Relaxed structures from a DFT study of these cases:
- a bilayer of MoSiGeN4 (N-Si-N-Mo-N-Ge-N from the bottom) on MoSiGeN4 (N-Ge-N-Mo-N-Si-N from the bottom) in AbBcBbA BcCaCcB stacking; sites lettered from the bottom, anions in capitals
- a bilayer of MoSiGeN4 (N-Si-N-Mo-N-Ge-N from the bottom) on MoSiGeN4 (N-Ge-N-Mo-N-Si-N from the bottom) midway between AbBcBbA BcCaCcB and AbBcBbA CaAbAaC stacking; sites lettered from the bottom, anions in capitals
- a bilayer of MoSiGeN4 (N-Si-N-Mo-N-Ge-N from the bottom) on MoSiGeN4 (N-Ge-N-Mo-N-Si-N from the bottom) in AbBcBbA AbBcBbA stacking; sites lettered from the bottom, anions in capitals
- a bilayer of MoSiGeN4 (N-Si-N-Mo-N-Ge-N from the bottom) on MoSiGeN4 (N-Ge-N-Mo-N-Si-N from the bottom) sliding from AbBcBbA BcCaCcB to AbBcBbA CaAbAaC stacking; sites lettered from the bottom, anions in capitals
- a bilayer of MoSiGeN4 (N-Si-N-Mo-N-Ge-N from the bottom) on MoSiGeN4 (N-Ge-N-Mo-N-Si-N from the bottom) with its upper layer shifted 1/6 of the cell's long diagonal from AbBcBbA AbBcBbA stacking; sites lettered from the bottom, anions in capitals
- a bilayer of MoSiGeN4 (N-Si-N-Mo-N-Ge-N from the bottom) on MoSiGeN4 (N-Ge-N-Mo-N-Si-N from the bottom) with its upper layer shifted 5/12 of the cell's long diagonal from AbBcBbA AbBcBbA stacking; sites lettered from the bottom, anions in capitals

They can include metastable forms, forms that only their symmetry keeps from distorting, and reference structures, such as a clean host or a free molecule. Many lattices were held, and may come from another functional.

A free-standing sheet (2 Ge, 2 Mo, 8 N and 2 Si atoms), relaxed in r2SCAN+rVV10:
14
Lattice="2.548 -1.4711 0 2.548 1.4711 0 0 0 32" pbc="T T F"
N 0 0 7.103
Ge 1.699 0 7.731
N 1.699 0 9.582
Mo 3.397 0 10.809
N 1.699 0 12.041
Si 1.699 0 13.778
N 0 0 14.252
N 0 0 17.748
Si 1.699 0 18.222
N 1.699 0 19.959
Mo 3.397 0 21.191
N 1.699 0 22.418
Ge 1.699 0 24.269
N 0 0 24.897

A free-standing sheet (2 Ge, 2 Mo, 8 N and 2 Si atoms), relaxed in r2SCAN+rVV10 with the layers' lateral shift held:
14
Lattice="2.548 -1.4711 0 2.548 1.4711 0 0 0 32" pbc="T T F"
N 0.011 0 7.208
Ge 1.71 0 7.837
N 1.702 0 9.688
Mo 3.399 0 10.916
N 1.698 0 12.148
Si 1.686 0 13.885
N 5.082 0 14.359
N 0.864 0 17.641
Si 2.561 0 18.115
N 2.55 0 19.852
Mo 4.246 0 21.084
N 2.545 0 22.312
Ge 2.536 0 24.163
N 0.837 0 24.792

A free-standing sheet (2 Ge, 2 Mo, 8 N and 2 Si atoms), relaxed in r2SCAN+rVV10:
14
Lattice="2.548 -1.4711 0 2.548 1.4711 0 0 0 32" pbc="T T F"
N 0 0 7.366
Ge 1.699 0 7.994
N 1.699 0 9.845
Mo 3.397 0 11.072
N 1.699 0 12.304
Si 1.699 0 14.041
N 0 0 14.513
N 1.699 0 17.486
Si 3.397 0 17.96
N 3.397 0 19.696
Mo 0 0 20.928
N 3.397 0 22.155
Ge 3.397 0 24.006
N 1.699 0 24.635

A free-standing sheet (2 Ge, 2 Mo, 8 N and 2 Si atoms), relaxed in r2SCAN+rVV10 with the layers' lateral shift held:
14
Lattice="2.548 -1.4711 0 2.548 1.4711 0 0 0 32" pbc="T T F"
N 5.091 0 7.334
Ge 1.694 0 7.962
N 1.697 0 9.814
Mo 3.396 0 11.041
N 1.699 0 12.273
Si 1.705 0 14.01
N 0.006 0 14.483
N 2.118 0 17.517
Si 3.818 0 17.99
N 3.821 0 19.727
Mo 0.425 0 20.959
N 3.823 0 22.187
Ge 3.826 0 24.038
N 2.128 0 24.666

A free-standing sheet (2 Ge, 2 Mo, 8 N and 2 Si atoms), relaxed in r2SCAN+rVV10 with the layers' lateral shift held:
14
Lattice="2.548 -1.4711 0 2.548 1.4711 0 0 0 32" pbc="T T F"
N 0 0 7.322
Ge 1.698 0 7.95
N 1.698 0 9.801
Mo 3.397 0 11.029
N 1.698 0 12.26
Si 1.7 0 13.997
N 0.001 0 14.47
N 2.549 0 17.53
Si 4.248 0 18.003
N 4.246 0 19.74
Mo 0.849 0 20.971
N 4.246 0 22.199
Ge 4.246 0 24.05
N 2.548 0 24.678

A free-standing sheet (2 Ge, 2 Mo, 8 N and 2 Si atoms), relaxed in rev-vdW-DF2:
14
Lattice="2.5592 -1.4775 0 2.5592 1.4775 0 0 0 32" pbc="T T F"
N 0 0 7.049
Ge 1.706 0 7.692
N 1.706 0 9.557
Mo 3.412 0 10.783
N 1.706 0 12.014
Si 1.706 0 13.762
N 0 0 14.243
N 0 0 17.757
Si 1.706 0 18.238
N 1.706 0 19.986
Mo 3.412 0 21.217
N 1.706 0 22.443
Ge 1.706 0 24.308
N 0 0 24.951

A free-standing sheet (2 Ge, 2 Mo, 8 N and 2 Si atoms), relaxed in rev-vdW-DF2 with the layers' lateral shift held:
14
Lattice="2.5592 -1.4775 0 2.5592 1.4775 0 0 0 32" pbc="T T F"
N 0.012 0 7.172
Ge 1.718 0 7.814
N 1.709 0 9.679
Mo 3.414 0 10.906
N 1.705 0 12.137
Si 1.693 0 13.885
N 5.104 0 14.365
N 0.867 0 17.635
Si 2.572 0 18.116
N 2.56 0 19.863
Mo 4.264 0 21.094
N 2.556 0 22.321
Ge 2.547 0 24.186
N 0.841 0 24.828

A free-standing sheet (2 Ge, 2 Mo, 8 N and 2 Si atoms), relaxed in rev-vdW-DF2:
14
Lattice="2.5592 -1.4775 0 2.5592 1.4775 0 0 0 32" pbc="T T F"
N 0 0 7.313
Ge 1.706 0 7.955
N 1.706 0 9.82
Mo 3.412 0 11.047
N 1.706 0 12.278
Si 1.706 0 14.026
N 0 0 14.505
N 1.706 0 17.494
Si 3.412 0 17.975
N 3.412 0 19.722
Mo 0 0 20.953
N 3.412 0 22.18
Ge 3.412 0 24.045
N 1.706 0 24.687

A free-standing sheet (2 Ge, 2 Mo, 8 N and 2 Si atoms), relaxed in rev-vdW-DF2 with the layers' lateral shift held:
14
Lattice="2.5592 -1.4775 0 2.5592 1.4775 0 0 0 32" pbc="T T F"
N 5.113 0 7.29
Ge 1.701 0 7.933
N 1.705 0 9.797
Mo 3.411 0 11.024
N 1.706 0 12.255
Si 1.712 0 14.003
N 0.006 0 14.482
N 2.127 0 17.517
Si 3.834 0 17.997
N 3.838 0 19.745
Mo 0.427 0 20.976
N 3.84 0 22.203
Ge 3.843 0 24.068
N 2.137 0 24.71

A free-standing sheet (2 Ge, 2 Mo, 8 N and 2 Si atoms), relaxed in rev-vdW-DF2 with the layers' lateral shift held:
14
Lattice="2.5592 -1.4775 0 2.5592 1.4775 0 0 0 32" pbc="T T F"
N 0 0 7.267
Ge 1.706 0 7.91
N 1.706 0 9.774
Mo 3.412 0 11.001
N 1.706 0 12.232
Si 1.707 0 13.98
N 0 0 14.46
N 2.56 0 17.54
Si 4.266 0 18.02
N 4.265 0 19.768
Mo 0.853 0 20.999
N 4.265 0 22.226
Ge 4.265 0 24.09
N 2.559 0 24.733

A free-standing sheet (2 Ge, 2 Mo, 8 N and 2 Si atoms), relaxed in optB86b-vdW:
14
Lattice="2.5577 -1.4767 0 2.5577 1.4767 0 0 0 32" pbc="T T F"
N 0 0 7.055
Ge 1.705 0 7.699
N 1.705 0 9.563
Mo 3.41 0 10.79
N 1.705 0 12.021
Si 1.705 0 13.769
N 0 0 14.254
N 0 0 17.746
Si 1.705 0 18.231
N 1.705 0 19.979
Mo 3.41 0 21.21
N 1.705 0 22.437
Ge 1.705 0 24.301
N 0 0 24.945

A free-standing sheet (2 Ge, 2 Mo, 8 N and 2 Si atoms), relaxed in optB86b-vdW with the layers' lateral shift held:
14
Lattice="2.5577 -1.4767 0 2.5577 1.4767 0 0 0 32" pbc="T T F"
N 0.012 0 7.172
Ge 1.717 0 7.816
N 1.709 0 9.68
Mo 3.412 0 10.907
N 1.704 0 12.138
Si 1.691 0 13.886
N 5.1 0 14.37
N 0.867 0 17.63
Si 2.571 0 18.114
N 2.559 0 19.862
Mo 4.262 0 21.093
N 2.555 0 22.32
Ge 2.546 0 24.184
N 0.84 0 24.828

A free-standing sheet (2 Ge, 2 Mo, 8 N and 2 Si atoms), relaxed in optB86b-vdW:
14
Lattice="2.5577 -1.4767 0 2.5577 1.4767 0 0 0 32" pbc="T T F"
N 0 0 7.313
Ge 1.705 0 7.957
N 1.705 0 9.821
Mo 3.41 0 11.048
N 1.705 0 12.279
Si 1.705 0 14.027
N 0 0 14.509
N 1.705 0 17.49
Si 3.41 0 17.973
N 3.41 0 19.721
Mo 0 0 20.952
N 3.41 0 22.179
Ge 3.41 0 24.043
N 1.705 0 24.687

A free-standing sheet (2 Ge, 2 Mo, 8 N and 2 Si atoms), relaxed in optB86b-vdW with the layers' lateral shift held:
14
Lattice="2.5577 -1.4767 0 2.5577 1.4767 0 0 0 32" pbc="T T F"
N 5.11 0 7.29
Ge 1.7 0 7.935
N 1.704 0 9.798
Mo 3.409 0 11.025
N 1.705 0 12.257
Si 1.711 0 14.005
N 0.006 0 14.487
N 2.126 0 17.512
Si 3.832 0 17.996
N 3.836 0 19.744
Mo 0.427 0 20.975
N 3.838 0 22.202
Ge 3.841 0 24.065
N 2.136 0 24.71

A free-standing sheet (2 Ge, 2 Mo, 8 N and 2 Si atoms), relaxed in optB86b-vdW with the layers' lateral shift held:
14
Lattice="2.5577 -1.4767 0 2.5577 1.4767 0 0 0 32" pbc="T T F"
N 0 0 7.267
Ge 1.705 0 7.912
N 1.705 0 9.775
Mo 3.41 0 11.002
N 1.705 0 12.233
Si 1.706 0 13.981
N 0.001 0 14.465
N 2.558 0 17.535
Si 4.264 0 18.019
N 4.262 0 19.767
Mo 0.852 0 20.998
N 4.262 0 22.225
Ge 4.263 0 24.088
N 2.557 0 24.733

A free-standing sheet (2 Ge, 2 Mo, 8 N and 2 Si atoms), relaxed in LDA:
14
Lattice="2.5351 -1.4637 0 2.5351 1.4637 0 0 0 32" pbc="T T F"
N 0 0 7.062
Ge 1.69 0 7.688
N 1.69 0 9.534
Mo 3.38 0 10.746
N 1.69 0 11.962
Si 1.69 0 13.697
N 0 0 14.172
N 0 0 17.828
Si 1.69 0 18.303
N 1.69 0 20.038
Mo 3.38 0 21.254
N 1.69 0 22.466
Ge 1.69 0 24.312
N 0 0 24.938

A free-standing sheet (2 Ge, 2 Mo, 8 N and 2 Si atoms), relaxed in LDA with the layers' lateral shift held:
14
Lattice="2.5351 -1.4637 0 2.5351 1.4637 0 0 0 32" pbc="T T F"
N 0.008 0 7.217
Ge 1.698 0 7.843
N 1.692 0 9.688
Mo 3.381 0 10.901
N 1.69 0 12.117
Si 1.681 0 13.852
N 5.06 0 14.326
N 0.855 0 17.674
Si 2.544 0 18.148
N 2.536 0 19.883
Mo 4.224 0 21.099
N 2.533 0 22.312
Ge 2.527 0 24.157
N 0.837 0 24.783

A free-standing sheet (2 Ge, 2 Mo, 8 N and 2 Si atoms), relaxed in LDA:
14
Lattice="2.5351 -1.4637 0 2.5351 1.4637 0 0 0 32" pbc="T T F"
N 0 0 7.404
Ge 1.69 0 8.03
N 1.69 0 9.875
Mo 3.38 0 11.088
N 1.69 0 12.304
Si 1.69 0 14.039
N 0 0 14.511
N 1.69 0 17.488
Si 3.38 0 17.962
N 3.38 0 19.697
Mo 0 0 20.912
N 3.38 0 22.125
Ge 3.38 0 23.97
N 1.69 0 24.596

A free-standing sheet (2 Ge, 2 Mo, 8 N and 2 Si atoms), relaxed in LDA with the layers' lateral shift held:
14
Lattice="2.5351 -1.4637 0 2.5351 1.4637 0 0 0 32" pbc="T T F"
N 5.066 0 7.372
Ge 1.686 0 7.998
N 1.689 0 9.844
Mo 3.379 0 11.056
N 1.69 0 12.272
Si 1.695 0 14.007
N 0.005 0 14.48
N 2.108 0 17.519
Si 3.799 0 17.993
N 3.802 0 19.728
Mo 0.423 0 20.944
N 3.804 0 22.156
Ge 3.807 0 24.002
N 2.116 0 24.628

A free-standing sheet (2 Ge, 2 Mo, 8 N and 2 Si atoms), relaxed in LDA with the layers' lateral shift held:
14
Lattice="2.5351 -1.4637 0 2.5351 1.4637 0 0 0 32" pbc="T T F"
N 0 0 7.342
Ge 1.69 0 7.967
N 1.69 0 9.813
Mo 3.38 0 11.026
N 1.69 0 12.242
Si 1.691 0 13.977
N 0.001 0 14.45
N 2.536 0 17.55
Si 4.226 0 18.023
N 4.225 0 19.758
Mo 0.845 0 20.974
N 4.225 0 22.187
Ge 4.225 0 24.033
N 2.535 0 24.658

A free-standing sheet (2 Ge, 2 Mo, 8 N and 2 Si atoms), relaxed in r2SCAN+rVV10 with the layers' lateral shift held:
14
Lattice="2.548 -1.4711 0 2.548 1.4711 0 0 0 32" pbc="T T F"
N 2.548 1.457 7.283
Ge 1.699 -0.014 7.911
N 1.698 -0.004 9.762
Mo 3.397 -0.002 10.99
N 1.698 0.001 12.222
Si 1.699 0.015 13.959
N 2.548 -1.455 14.432
N 2.548 0.351 17.568
Si 4.247 0.353 18.041
N 4.246 0.367 19.778
Mo 0.849 0.369 21.01
N 4.246 0.371 22.238
Ge 4.247 0.381 24.089
N 2.548 0.381 24.717
